Relaxed structures from a DFT study of an O vacancy near the interface of amorphous Al2O3 on SnO(001)

They can include metastable forms and reference structures, such as a clean host or a free molecule. Learned potentials proposed many of the starting structures, and made any amorphous part.

A periodic cell (Al50O122Sn48, charge +2), relaxed in r2SCAN+rVV10:
220
Lattice="10.7281 0 0 0 10.7281 0 0 0 28.4067" pbc="T T T"
Sn 9.902 4.703 1.649
Sn 7.062 1.944 1.702
Sn 1.731 2 1.744
Sn 4.487 4.595 1.691
Sn 7.108 7.349 1.677
Sn 9.677 10.097 1.684
Sn 1.779 7.405 1.892
Sn 4.269 9.968 2.008
O 8.509 3.339 2.705
O 5.863 5.93 2.832
O 3.173 6.001 2.817
O 8.545 6.032 2.783
O 0.318 8.766 2.824
O 5.64 0.563 2.879
O 0.289 0.709 2.85
O 8.313 0.68 2.949
O 5.828 3.245 2.927
O 3.148 3.302 2.91
O 0.459 3.39 2.913
O 0.51 6.08 2.906
O 5.671 8.608 2.88
O 8.37 8.717 2.869
O 2.955 0.619 3
O 2.998 8.657 3.149
Sn 9.743 2.047 4.006
Sn 7.215 4.636 3.963
Sn 9.759 7.378 4.002
Sn 4.422 1.988 4.097
Sn 1.812 4.66 4.051
Sn 4.49 7.215 4.09
Sn 7.06 10.01 4.063
Sn 1.554 10.083 4.124
Sn 1.752 1.906 6.54
Sn 7.11 1.894 6.533
Sn 4.536 4.55 6.539
Sn 9.899 4.606 6.52
Sn 1.793 7.271 6.534
Sn 7.156 7.263 6.531
Sn 4.365 9.915 6.542
Sn 9.723 9.966 6.538
O 5.702 0.526 7.633
O 0.34 0.579 7.646
O 8.536 3.252 7.605
O 3.203 5.9 7.633
O 8.567 5.941 7.645
O 0.368 8.623 7.617
O 5.737 8.574 7.642
O 3.016 0.533 7.697
O 8.379 0.574 7.723
O 3.17 3.214 7.651
O 5.851 3.21 7.744
O 0.482 3.262 7.713
O 0.527 5.941 7.705
O 5.891 5.889 7.684
O 8.421 8.615 7.724
O 3.062 8.578 7.755
Sn 4.438 1.862 8.831
Sn 9.797 1.914 8.811
Sn 1.856 4.578 8.819
Sn 7.227 4.57 8.815
Sn 4.48 7.226 8.823
Sn 9.842 7.273 8.819
Sn 1.685 9.937 8.825
Sn 7.048 9.935 8.83
Sn 1.79 1.774 11.272
Sn 7.119 1.82 11.348
Sn 9.948 4.449 11.252
Sn 4.638 4.473 11.3
Sn 1.914 7.182 11.283
Sn 7.131 7.211 11.305
Sn 9.722 9.931 11.279
Sn 4.379 9.844 11.375
O 3.25 3.1 12.343
O 0.381 8.526 12.325
O 0.325 0.494 12.382
O 8.589 3.168 12.4
O 0.613 5.843 12.439
O 3.285 5.8 12.395
O 8.641 5.855 12.354
O 3.005 0.448 12.528
O 5.697 0.472 12.481
O 8.366 0.472 12.522
O 0.551 3.153 12.467
O 5.971 5.83 12.492
O 5.77 8.528 12.482
O 5.904 3.156 12.6
O 3.073 8.482 12.609
O 8.454 8.515 12.563
Sn 9.897 7.175 13.337
Sn 1.967 4.428 13.511
Sn 9.846 1.841 13.628
Sn 7.289 4.502 13.638
Sn 1.668 9.872 13.64
Sn 4.44 1.812 13.669
Sn 4.513 7.134 13.691
Sn 7.059 9.88 13.663
O 10.507 4.598 15.564
Al 10.429 6.549 15.838
O 1.538 6.278 16.036
Al 1.413 4.536 16.446
O 3.128 8.817 16.437
O 0.13 8.209 16.661
O 8.96 6.082 16.888
Al 1.909 7.733 16.917
Al 9.553 4.404 17.025
O 2.607 3.508 17.063
O 8.903 0.069 17.307
O 0.607 1.574 17.284
O 8.662 2.966 17.447
O 5.753 4.054 17.604
Al 9.9 9.321 17.606
Al 3.916 9.805 17.582
Al 9.733 1.546 17.836
Al 2.218 2.001 17.785
O 3.452 0.723 17.914
O 0.294 4.714 18.005
O 8.347 8.573 18
O 5.692 9.427 18.004
Al 6.981 3.01 18.186
Al 7.36 10.239 18.171
Al 8.377 6.865 18.347
O 4.418 6.672 18.513
O 1.774 7.138 18.64
O 6.75 1.305 18.672
Al 5.728 5.176 18.938
O 6.786 6.659 18.922
Al 5.561 7.928 18.999
O 3.144 9.331 19.139
O 0.016 9.476 19.187
Al 0.528 5.928 19.287
O 9.636 1.293 19.582
O 7.24 4.13 19.575
O 9.49 6.229 19.568
O 2.204 1.933 19.664
Al 3.265 6.145 19.694
Al 3.103 0.315 19.811
Al 1.596 8.637 19.881
O 7.698 10.201 19.976
O 1.891 5.03 20.168
Al 6.499 0.949 20.442
O 4.606 5.096 20.442
Al 9.564 10.143 20.399
O 4.664 0.706 20.637
Al 2.115 3.314 20.751
O 0.582 7.34 20.757
O 5.718 8.4 20.75
Al 10.097 2.049 21.059
O 3.063 7.278 21.086
O 1.94 9.998 21.103
Al 7.508 3.978 21.266
Al 9.509 6.777 21.293
O 8.922 8.509 21.301
O 6.271 2.579 21.467
Al 7.23 9.142 21.512
O 0.659 3.076 21.649
O 10.099 0.412 21.81
O 3.538 3.154 21.784
O 8.96 3.185 21.781
O 7.799 5.725 21.899
Al 4.521 7.826 21.949
Al 4.682 1.872 21.977
Al 1.493 6.422 22.03
O 6.895 0.122 22.094
Al 4.221 4.815 22.256
O 10.545 5.643 22.294
O 5.165 6.335 22.721
Al 2.106 9.406 22.738
O 2.589 5.264 22.867
Al 10.205 3.968 22.971
O 3.877 9.133 22.987
Al 6.878 6.569 23.138
O 6.927 8.376 23.122
O 1.509 7.782 23.235
Al 10.505 0.555 23.516
O 4.438 1.062 23.518
Al 7.356 0.68 23.663
O 10.464 2.271 23.9
O 1.324 10.505 23.88
O 4.528 4.053 24.08
O 8.938 0.035 24.169
O 7.181 2.358 24.155
O 8.986 4.397 24.286
Al 4.619 9.923 24.394
Al 2.651 4.581 24.554
O 0.822 4.486 24.728
O 7.197 6.7 24.864
Al 1.435 7.223 24.902
O 6.363 10.444 24.854
Al 3.717 1.647 25.026
Al 5.869 3.317 24.957
Al 6.927 8.524 24.98
O 2.388 2.732 25.275
O 5.106 8.388 25.277
Al 0.565 2.711 25.409
Al 8.428 3.001 25.42
O 2.871 6.212 25.427
O 10.546 6.782 25.399
O 3.416 10.694 25.532
Al 9.97 5.11 25.599
O 1.528 8.651 25.848
Al 1.629 10.389 25.824
O 0.116 0.641 25.969
O 5.152 2.061 25.966
O 7.044 4.009 26.039
Al 9.16 10.682 25.958
O 8.467 8.951 26.059
Al 4.272 7.116 26.278
O 8.016 1.25 26.396
O 9.946 3.388 26.372
Al 7.068 5.732 26.369
Al 6.294 0.769 26.471
Al 9.553 7.586 26.681
O 8.75 5.998 26.862
O 5.508 6.133 26.927
O 3.462 8.115 27.501
O 5.468 10.46 27.515
Al 1.62 8.488 27.686
Al 3.877 9.855 27.746
O 2.107 10.252 27.67
O 10.643 8.142 27.884

A periodic cell (Al50O122Sn48, charge +2), relaxed in r2SCAN+rVV10:
220
Lattice="10.7281 0 0 0 10.7281 0 0 0 28.4067" pbc="T T T"
Sn 7.229 1.932 1.632
Sn 4.656 4.545 1.576
Sn 10.149 4.69 1.635
Sn 7.48 7.364 1.627
Sn 1.867 1.964 1.719
Sn 9.916 10.113 1.71
Sn 2.032 7.388 1.923
Sn 4.452 9.941 1.875
O 8.67 3.355 2.641
O 6.177 5.92 2.552
O 5.989 8.562 2.682
O 5.793 0.535 2.823
O 3.291 3.268 2.842
O 3.455 5.958 2.782
O 8.817 6.061 2.752
O 3.106 0.594 2.94
O 0.446 0.704 2.909
O 8.472 0.683 2.906
O 5.968 3.24 2.862
O 0.609 3.381 2.938
O 0.773 6.061 2.929
O 8.634 8.715 2.869
O 0.584 8.765 2.86
O 3.284 8.613 3.175
Sn 7.385 4.64 3.851
Sn 4.576 1.954 4.024
Sn 9.884 2.06 4.002
Sn 2.034 4.62 4.04
Sn 4.799 7.199 3.96
Sn 10.021 7.374 4.018
Sn 7.228 10.001 3.99
Sn 1.798 10.077 4.135
Sn 1.889 1.917 6.516
Sn 7.246 1.9 6.501
Sn 4.68 4.547 6.505
Sn 10.044 4.62 6.5
Sn 1.971 7.278 6.51
Sn 7.341 7.267 6.501
Sn 4.531 9.914 6.511
Sn 9.892 9.977 6.512
O 5.849 0.525 7.612
O 0.485 0.593 7.635
O 3.296 3.22 7.628
O 8.66 3.264 7.573
O 3.365 5.902 7.617
O 6.051 5.89 7.636
O 0.55 8.634 7.587
O 5.918 8.57 7.609
O 3.165 0.537 7.654
O 8.525 0.584 7.682
O 5.978 3.207 7.719
O 0.608 3.277 7.692
O 8.73 5.945 7.65
O 0.689 5.959 7.669
O 3.239 8.584 7.738
O 8.605 8.631 7.703
Sn 4.572 1.864 8.803
Sn 9.928 1.927 8.784
Sn 1.997 4.589 8.796
Sn 7.361 4.575 8.788
Sn 4.65 7.228 8.793
Sn 10.013 7.289 8.797
Sn 1.849 9.948 8.798
Sn 7.209 9.94 8.798
Sn 10.029 4.47 11.221
Sn 9.855 9.961 11.232
Sn 1.906 1.811 11.261
Sn 7.224 1.833 11.313
Sn 4.706 4.49 11.298
Sn 2.011 7.216 11.268
Sn 7.215 7.214 11.257
Sn 4.496 9.867 11.348
O 8.708 5.866 12.325
O 0.49 8.556 12.318
O 0.456 0.527 12.351
O 3.328 3.142 12.392
O 0.637 3.189 12.436
O 8.675 3.186 12.375
O 3.352 5.827 12.41
O 0.678 5.882 12.408
O 5.878 8.533 12.449
O 3.138 0.481 12.502
O 5.827 0.481 12.46
O 8.497 0.488 12.474
O 6.039 5.844 12.467
O 8.558 8.538 12.468
O 5.991 3.162 12.559
O 3.185 8.517 12.584
Sn 9.967 7.206 13.294
Sn 2.017 4.474 13.504
Sn 9.944 1.858 13.596
Sn 7.37 4.514 13.602
Sn 1.782 9.907 13.621
Sn 7.189 9.886 13.616
Sn 4.557 1.821 13.66
Sn 4.612 7.167 13.672
O 10.354 4.628 15.482
Al 10.288 6.591 15.828
O 1.373 6.296 16.091
Al 1.259 4.524 16.353
O 2.957 8.854 16.498
O 10.691 8.253 16.667
Al 9.366 4.384 16.917
O 8.83 6.091 16.872
O 2.421 3.482 16.998
Al 1.739 7.766 16.962
O 8.709 0.109 17.335
O 0.413 1.558 17.3
O 8.467 2.974 17.425
O 5.562 4.069 17.596
Al 9.722 9.369 17.61
Al 3.736 9.858 17.641
Al 2.01 2.028 17.812
Al 9.547 1.575 17.872
O 0.102 4.622 17.93
O 3.277 0.782 17.982
O 8.177 8.596 17.994
O 5.511 9.436 18.015
Al 6.775 3.004 18.182
Al 7.161 10.279 18.183
Al 8.244 6.89 18.326
O 4.252 6.671 18.545
O 6.523 1.306 18.679
O 1.57 7.175 18.681
O 6.653 6.644 18.897
Al 5.563 5.166 18.956
Al 5.422 7.914 18.981
Al 0.414 5.839 19.132
O 2.965 9.395 19.186
O 10.561 9.572 19.19
O 9.475 6.389 19.533
O 9.465 1.329 19.631
O 7.041 4.114 19.57
O 1.943 2.001 19.687
Al 3.118 6.141 19.748
Al 2.927 0.412 19.883
Al 1.416 8.803 19.888
O 7.494 10.232 19.972
O 1.691 5.047 20.146
Al 9.357 10.248 20.396
Al 6.242 0.93 20.482
O 4.442 5.087 20.48
O 5.571 8.366 20.732
O 4.438 0.758 20.759
Al 1.873 3.35 20.814
O 0.525 7.676 20.919
Al 9.907 2.063 21.132
O 2.936 7.257 21.13
O 1.819 10.172 21.134
Al 9.61 7.098 21.173
Al 7.19 3.897 21.275
O 8.769 8.626 21.271
O 6.093 2.487 21.441
Al 7.051 9.113 21.507
O 8.731 3.205 21.724
O 0.405 3.171 21.764
O 3.272 3.175 21.812
O 9.893 0.45 21.888
O 7.47 5.468 22.035
Al 4.388 7.822 21.959
O 6.733 0.044 22.127
Al 1.411 6.633 22.101
Al 4.501 1.98 22.156
O 10.395 5.856 22.196
Al 4.056 4.792 22.336
Al 9.835 4.253 22.674
O 4.919 6.371 22.802
Al 2.087 9.614 22.768
O 2.35 5.316 22.969
O 3.833 9.159 22.98
O 6.819 8.289 23.101
Al 6.652 6.474 23.156
O 1.506 7.991 23.285
Al 10.358 0.427 23.604
O 4.182 0.997 23.609
O 4.936 3.802 23.567
Al 7.383 0.461 23.67
O 7.308 2.153 24.045
O 1.238 10.568 23.969
O 8.882 10.368 24.239
O 10.115 1.983 24.344
O 9.263 4.364 24.309
Al 4.648 9.772 24.413
Al 5.974 3.116 24.747
Al 1.974 5.144 24.701
O 7.234 6.611 24.806
O 6.328 10.351 24.864
Al 1.525 7.544 24.959
Al 6.965 8.404 24.987
O 0.465 6.193 25.063
Al 3.607 1.388 25.224
Al 8.592 2.824 25.234
O 5.185 8.266 25.291
O 2.969 6.454 25.384
O 1.165 3.896 25.493
O 3.55 10.352 25.706
Al 0.401 2.296 25.848
O 7.126 3.894 25.799
Al 10.164 4.895 25.773
O 2.044 1.584 25.908
O 5.126 2.017 25.887
O 1.239 8.787 26.036
Al 1.555 10.549 26.092
Al 9.03 10.492 26.067
Al 7.163 5.574 26.237
Al 4.389 7.053 26.33
O 8.321 8.8 26.314
O 10.613 0.424 26.367
O 7.949 1.113 26.386
Al 6.256 0.722 26.454
O 9.774 3.271 26.554
O 8.879 5.938 26.762
O 5.674 6.082 26.953
Al 9.143 7.565 27.387
O 3.463 8.053 27.467
Al 3.886 9.801 27.542
O 5.484 10.467 27.593
Al 1.602 8.436 27.795
O 2.138 10.18 27.862
O 10.67 7.866 28.081

A periodic cell (Al50O122Sn48, charge +2), relaxed in r2SCAN+rVV10:
220
Lattice="10.7281 0 0 0 10.7281 0 0 0 28.4067" pbc="T T T"
Sn 7.134 1.923 1.71
Sn 1.796 1.953 1.733
Sn 4.523 4.577 1.71
Sn 9.933 4.681 1.68
Sn 7.169 7.334 1.698
Sn 9.779 10.056 1.688
Sn 1.851 7.354 1.864
Sn 4.385 9.928 1.888
O 8.553 3.333 2.798
O 5.741 0.544 2.903
O 0.387 0.671 2.899
O 0.496 3.354 2.937
O 3.22 5.942 2.904
O 5.898 5.915 2.857
O 0.549 6.044 2.946
O 8.579 6.015 2.855
O 5.786 8.59 2.945
O 0.413 8.731 2.868
O 8.469 8.703 2.908
O 3.053 0.591 2.997
O 8.408 0.669 2.978
O 5.865 3.231 2.95
O 3.186 3.266 2.951
O 3.09 8.608 3.158
Sn 9.82 2.009 4.019
Sn 7.237 4.621 3.985
Sn 9.838 7.36 4.016
Sn 4.479 1.932 4.074
Sn 1.851 4.621 4.06
Sn 4.537 7.223 4.097
Sn 1.688 10.037 4.104
Sn 7.137 9.996 4.059
Sn 1.814 1.887 6.522
Sn 7.17 1.883 6.518
Sn 4.543 4.55 6.522
Sn 9.906 4.584 6.505
Sn 1.833 7.253 6.52
Sn 7.196 7.254 6.517
Sn 4.463 9.918 6.532
Sn 9.822 9.945 6.519
O 8.556 3.236 7.633
O 0.447 8.602 7.642
O 3.115 0.53 7.686
O 5.798 0.529 7.658
O 0.435 0.557 7.658
O 8.475 0.558 7.692
O 0.503 3.24 7.679
O 3.191 3.21 7.666
O 5.874 3.211 7.704
O 0.53 5.918 7.682
O 3.21 5.893 7.652
O 5.894 5.89 7.672
O 8.572 5.921 7.653
O 3.138 8.575 7.716
O 5.818 8.575 7.662
O 8.5 8.6 7.697
Sn 4.495 1.867 8.827
Sn 9.857 1.896 8.805
Sn 1.861 4.563 8.812
Sn 7.232 4.562 8.81
Sn 4.518 7.227 8.82
Sn 9.88 7.255 8.813
Sn 1.778 9.926 8.822
Sn 7.145 9.928 8.825
Sn 9.954 4.448 11.248
Sn 1.835 1.781 11.272
Sn 7.17 1.818 11.336
Sn 4.636 4.494 11.291
Sn 1.927 7.198 11.285
Sn 7.158 7.205 11.298
Sn 9.798 9.918 11.281
Sn 4.439 9.861 11.372
O 3.269 3.12 12.328
O 8.641 5.847 12.344
O 0.397 0.493 12.369
O 0.565 3.152 12.429
O 8.606 3.159 12.395
O 0.599 5.84 12.393
O 3.286 5.831 12.378
O 0.428 8.517 12.354
O 3.078 0.466 12.506
O 5.768 0.485 12.468
O 8.437 0.459 12.479
O 5.924 3.167 12.534
O 5.969 5.836 12.466
O 5.816 8.535 12.464
O 8.501 8.504 12.51
O 3.121 8.51 12.571
Sn 9.914 7.16 13.357
Sn 1.962 4.447 13.528
Sn 9.895 1.843 13.629
Sn 7.293 4.502 13.634
Sn 7.125 9.878 13.65
Sn 4.485 1.837 13.659
Sn 4.529 7.15 13.691
Sn 1.737 9.884 13.664
O 10.48 4.579 15.612
Al 10.404 6.538 15.899
O 1.513 6.267 16.049
O 3.081 8.816 16.388
Al 1.355 4.548 16.56
O 0.1 8.213 16.644
O 8.929 6.076 16.902
Al 1.886 7.73 16.95
O 2.591 3.501 17.015
Al 9.511 4.397 17.09
O 8.875 0.062 17.287
O 0.54 1.66 17.276
O 8.61 2.982 17.543
O 5.791 4.061 17.634
Al 9.856 9.306 17.624
Al 3.849 9.806 17.569
Al 2.168 2.024 17.799
O 3.365 0.722 17.872
Al 9.679 1.541 17.863
O 8.295 8.555 17.948
O 5.632 9.424 17.959
O 0.26 4.725 18.052
Al 7.317 10.231 18.163
Al 6.939 2.993 18.343
Al 8.334 6.863 18.372
O 4.334 6.713 18.467
O 1.699 7.114 18.643
O 6.687 1.25 18.672
O 6.731 6.655 18.898
Al 5.712 5.16 18.989
Al 5.509 7.923 18.959
O 3.022 9.332 19.084
O 10.685 9.448 19.199
Al 0.466 5.933 19.372
O 9.571 1.267 19.586
O 9.425 6.2 19.585
O 2.167 1.962 19.665
Al 3.204 6.174 19.674
Al 2.985 0.295 19.804
O 7.067 4.1 19.77
Al 1.55 8.593 19.924
O 7.658 10.139 19.953
O 1.859 5.028 20.193
Al 6.404 0.803 20.441
O 4.546 5.167 20.412
Al 9.509 10.101 20.437
O 4.539 0.61 20.624
O 5.656 8.42 20.693
Al 2.059 3.32 20.804
O 0.512 7.295 20.776
O 2.96 7.367 21.021
Al 9.951 2.056 21.064
O 1.86 10.017 21.083
O 8.905 8.488 21.302
O 6.225 2.324 21.402
Al 9.385 6.705 21.359
Al 7.224 3.914 21.536
Al 7.196 9.031 21.523
O 0.55 3.061 21.625
O 10.006 0.43 21.828
O 3.53 3.199 21.794
O 8.822 3.184 21.823
Al 4.596 1.827 21.93
O 7.819 5.816 21.901
Al 4.419 7.941 21.884
Al 1.453 6.444 22.08
O 6.82 10.705 22.091
Al 4.302 4.881 22.203
O 10.546 5.607 22.35
O 4.979 6.522 22.706
Al 2.054 9.503 22.743
Al 10.08 3.93 22.933
O 2.613 5.31 22.92
O 5.936 4.308 23.021
O 3.819 9.217 22.959
Al 6.709 6.41 23.143
O 6.89 8.285 23.114
O 1.455 7.867 23.23
Al 10.453 0.594 23.533
O 4.332 1.088 23.508
Al 7.371 0.618 23.596
O 1.314 10.634 23.852
O 10.424 2.306 23.966
O 7.312 2.277 24.116
O 8.916 10.677 24.141
Al 4.649 9.966 24.333
O 9.098 4.429 24.359
Al 5.939 3.375 24.62
Al 2.673 4.798 24.662
O 6.367 10.455 24.825
O 7.122 6.644 24.857
Al 1.427 7.449 24.934
Al 6.924 8.458 24.926
Al 3.654 1.768 25.036
O 1.041 4.327 25.203
O 5.126 8.433 25.288
Al 8.409 2.995 25.429
O 2.867 6.457 25.43
O 10.643 6.753 25.485
Al 0.462 2.581 25.587
O 3.565 10.627 25.594
O 2.051 1.838 25.712
Al 10.07 5.057 25.714
Al 1.615 0.006 25.807
O 5.197 2.156 25.787
O 1.406 8.92 25.818
O 6.989 4.028 25.906
Al 9.043 10.627 25.931
O 10.644 0.594 26.028
O 8.437 8.884 26.071
Al 4.304 7.206 26.309
Al 6.252 0.846 26.374
O 7.971 1.231 26.425
Al 7.051 5.718 26.359
O 9.841 3.353 26.485
Al 9.579 7.574 26.702
O 8.748 6.001 26.893
O 5.541 6.241 27.026
Al 3.856 10.023 27.343
O 3.418 8.264 27.447
Al 1.594 8.696 27.591
O 5.436 10.677 27.583
O 2.12 10.417 27.702
O 10.684 8.149 27.932

A periodic cell (Al50O122Sn48, charge +1, net moment 1 μB), relaxed in r2SCAN+rVV10:
220
Lattice="10.7281 0 0 0 10.7281 0 0 0 28.4067" pbc="T T T"
Sn 1.771 2.046 1.725
Sn 7.112 1.982 1.686
Sn 4.54 4.625 1.687
Sn 9.957 4.744 1.656
Sn 7.159 7.381 1.671
Sn 9.716 10.138 1.677
Sn 1.831 7.452 1.863
Sn 4.318 9.998 1.901
O 8.564 3.382 2.717
O 5.684 0.592 2.848
O 0.33 0.757 2.836
O 3.228 6.037 2.804
O 5.917 5.959 2.826
O 8.599 6.07 2.791
O 0.363 8.814 2.819
O 3.198 3.343 2.91
O 5.877 3.275 2.933
O 0.507 3.437 2.929
O 0.566 6.129 2.906
O 5.724 8.636 2.857
O 8.415 8.753 2.869
O 2.995 0.663 2.962
O 8.355 0.717 2.951
O 3.047 8.695 3.139
Sn 9.791 2.081 4.002
Sn 1.87 4.708 4.042
Sn 7.261 4.67 3.96
Sn 9.815 7.425 3.993
Sn 7.08 10.044 4.037
Sn 4.462 1.996 4.066
Sn 4.53 7.272 4.065
Sn 1.62 10.124 4.093
Sn 1.788 1.943 6.53
Sn 7.147 1.923 6.524
Sn 4.571 4.582 6.529
Sn 9.935 4.636 6.514
Sn 1.827 7.308 6.526
Sn 7.19 7.292 6.523
Sn 4.398 9.947 6.532
Sn 9.758 9.995 6.527
O 0.374 0.613 7.637
O 5.736 0.555 7.63
O 8.572 3.28 7.606
O 3.237 5.936 7.628
O 8.6 5.966 7.647
O 5.769 8.603 7.639
O 0.399 8.657 7.62
O 3.05 0.569 7.694
O 8.413 0.601 7.723
O 5.888 3.238 7.74
O 0.517 3.295 7.717
O 3.206 3.251 7.653
O 5.924 5.919 7.685
O 0.562 5.976 7.703
O 8.454 8.643 7.723
O 3.093 8.614 7.758
Sn 4.472 1.894 8.824
Sn 9.832 1.942 8.806
Sn 1.891 4.614 8.814
Sn 7.26 4.598 8.81
Sn 4.512 7.258 8.818
Sn 9.874 7.303 8.815
Sn 1.717 9.973 8.819
Sn 7.08 9.963 8.823
Sn 1.813 1.801 11.273
Sn 7.144 1.839 11.345
Sn 4.654 4.506 11.301
Sn 9.97 4.467 11.252
Sn 1.93 7.212 11.298
Sn 7.151 7.232 11.307
Sn 9.747 9.942 11.287
Sn 4.396 9.873 11.38
O 3.273 3.133 12.344
O 0.349 0.515 12.377
O 8.612 3.182 12.401
O 3.303 5.835 12.404
O 0.627 5.863 12.443
O 8.658 5.867 12.351
O 0.396 8.543 12.356
O 3.028 0.481 12.534
O 5.72 0.499 12.482
O 8.388 0.483 12.519
O 0.57 3.172 12.471
O 5.989 5.856 12.496
O 5.787 8.553 12.481
O 5.926 3.181 12.589
O 3.091 8.517 12.624
O 8.47 8.525 12.573
Sn 9.908 7.182 13.355
Sn 1.982 4.453 13.527
Sn 9.869 1.859 13.63
Sn 7.308 4.52 13.638
Sn 4.464 1.844 13.669
Sn 4.533 7.163 13.7
Sn 1.689 9.905 13.657
Sn 7.079 9.901 13.666
O 10.483 4.56 15.606
Al 10.4 6.521 15.866
O 1.507 6.254 16.055
O 3.079 8.8 16.422
Al 1.374 4.525 16.511
O 0.101 8.19 16.669
O 8.936 6.055 16.905
Al 1.876 7.712 16.941
O 2.598 3.513 17.089
Al 9.523 4.378 17.075
O 8.884 0.048 17.305
O 0.555 1.635 17.313
O 8.621 2.967 17.558
O 5.784 4.039 17.63
Al 9.862 9.291 17.622
Al 3.853 9.792 17.581
Al 2.176 2.019 17.825
O 3.366 0.705 17.914
Al 9.687 1.527 17.871
O 0.267 4.699 18.046
O 8.301 8.539 17.959
O 5.637 9.41 17.972
Al 7.323 10.211 18.154
Al 6.943 2.979 18.324
Al 8.343 6.842 18.363
O 4.355 6.677 18.479
O 6.696 1.237 18.671
O 1.718 7.09 18.651
O 6.742 6.637 18.906
Al 5.705 5.149 18.97
Al 5.518 7.904 18.956
O 3.047 9.306 19.111
O 10.694 9.434 19.204
Al 0.467 5.905 19.35
O 9.581 1.242 19.602
O 9.427 6.179 19.588
O 2.172 1.941 19.699
Al 3.195 6.148 19.662
Al 2.997 0.276 19.809
O 7.069 4.087 19.756
Al 1.55 8.58 19.918
O 7.662 10.121 19.952
O 1.848 5.012 20.22
Al 6.416 0.789 20.433
O 4.537 5.127 20.404
Al 9.515 10.09 20.433
O 4.555 0.592 20.626
O 5.663 8.395 20.697
Al 2.06 3.302 20.822
O 0.513 7.284 20.773
O 2.965 7.326 21.033
Al 9.966 2.03 21.078
O 1.867 9.994 21.093
O 8.906 8.463 21.3
O 6.233 2.313 21.397
Al 9.397 6.684 21.35
Al 7.242 3.893 21.506
Al 7.202 9.014 21.51
O 0.562 3.031 21.665
O 10.007 0.406 21.846
O 3.525 3.179 21.827
O 8.837 3.174 21.812
Al 4.605 1.81 21.925
O 7.812 5.77 21.908
Al 4.424 7.908 21.877
Al 1.458 6.432 22.063
O 6.836 10.686 22.085
Al 4.305 4.859 22.186
O 10.553 5.59 22.351
O 5.005 6.488 22.693
Al 2.067 9.481 22.75
Al 10.088 3.911 22.936
O 2.625 5.298 22.922
O 3.83 9.171 22.97
O 5.868 4.235 23.058
Al 6.73 6.42 23.141
O 6.911 8.274 23.117
O 1.45 7.848 23.232
O 4.316 1.051 23.484
Al 7.414 0.544 23.596
Al 10.469 0.555 23.553
O 1.333 10.606 23.868
O 10.402 2.268 23.994
O 7.393 2.218 24.074
O 8.948 10.601 24.161
O 9.115 4.397 24.36
Al 4.672 9.872 24.36
Al 6.066 3.301 24.578
Al 2.594 4.869 24.657
O 7.161 6.604 24.846
O 6.371 10.434 24.818
Al 1.388 7.463 24.944
Al 6.961 8.417 24.939
Al 3.669 1.587 25.042
O 1.034 4.294 25.195
O 5.166 8.367 25.275
Al 8.482 2.926 25.419
O 2.841 6.471 25.425
O 10.627 6.722 25.481
Al 0.482 2.537 25.605
O 3.586 10.56 25.609
O 2.087 1.82 25.685
O 5.191 2.17 25.693
Al 10.056 5.03 25.735
O 7.046 3.96 25.886
O 1.391 8.899 25.854
Al 1.626 10.691 25.861
O 10.663 0.589 26.034
Al 9.069 10.585 25.962
O 8.432 8.85 26.078
Al 7.055 5.654 26.341
Al 4.303 7.186 26.313
Al 6.268 0.858 26.351
O 7.994 1.215 26.386
O 9.873 3.324 26.495
Al 9.563 7.534 26.723
O 8.743 5.952 26.88
O 5.505 6.129 26.934
O 3.444 8.251 27.437
Al 3.87 10.01 27.477
O 5.451 10.701 27.541
Al 1.595 8.655 27.656
O 2.112 10.399 27.696
O 10.659 8.135 27.916
